Compound & Symmetry & Case & Theory & Remark & Result \\
\hline
trigonal Al$_{10}$TiW & P312 & - & DFT (PBEsol) & doubtful & density of states within about 0.4 eV of the Fermi level 0.471 states/eV per atom \\
hexagonal Ti$_5$Si$_3$C & P6$_3$/mcm & +1.5% biaxial strain in (0001), no Poisson relaxation & DFT (PBEsol) & - & density of states within about 0.4 eV of the Fermi level 0.586 states/eV per atom; energy relative to the unstrained cell 7.834 meV/atom; mean in-plane stress, positive in tension 6.159 GPa \\
CoPtSi4 & R-3m & on the lattice of CoNiSi4 & DFT-LDA & - & density of states within about 0.4 eV of the Fermi level 0.179 states/eV per atom \\
Zr2TiMoSi8 & P2 & +2% uniaxial strain along [100], other dimensions held & DFT (PBE) & - & density of states within about 0.4 eV of the Fermi level 0.348 states/eV per atom; energy relative to the unstrained cell 4.840 meV/atom; uniaxial stress, positive in tension 5.118 GPa \\
trigonal Nb$_3$VS$_4$Se$_4$ & P$\bar{3}$m1 & (0001) biaxial strain, ε = +1% & PBE+D3(BJ) & - & density of states within about 0.4 eV of the Fermi level 0.567 states/eV per atom; spin polarisation near the Fermi level 5.01 %; energy relative to the unstrained cell 1.762 meV/atom; mean in-plane stress, positive in tension 1.562 GPa \\
InGaSeTe & P4/mbm & - & DFT (PBEsol) & - & density of states within about 0.4 eV of the Fermi level 0.074 states/eV per atom \\
tetragonal Os$_4$RbCsO$_{12}$ & I$\bar{4}$m2 & - & r2SCAN meta-GGA & - & density of states within about 0.4 eV of the Fermi level 0.528 states/eV per atom \\
monoclinic W$_3$Nb$_2$Ta & P2/m & - & DFT (PBEsol) & - & density of states within about 0.4 eV of the Fermi level 0.675 states/eV per atom; energy relative to the Amm2 order -6.645 meV/atom \\
rhombohedral Zr$_3$HfSe$_8$ & R$\bar{3}$m & pressurized to 7.5 GPa & optB88-vdW & doubtful & density of states within about 0.4 eV of the Fermi level 0.444 states/eV per atom \\
Nb2WMoS8 & Pmm2 & +3% uniaxial strain along [100], other dimensions held & DFT-LDA & doubtful & density of states within about 0.4 eV of the Fermi level 0.438 states/eV per atom \\
monoclinic CuInO & C2/c & - & r2SCAN meta-GGA & - & density of states within about 0.4 eV of the Fermi level 0.176 states/eV per atom \\
orthorhombic CdAl$_{13}$Co$_2$ & Amm2 & (001) biaxial strain, ε = -0.5% & DFT (PBE) & - & density of states within about 0.4 eV of the Fermi level 0.410 states/eV per atom; energy relative to the unstrained cell 0.362 meV/atom; mean in-plane stress, positive in tension -0.757 GPa \\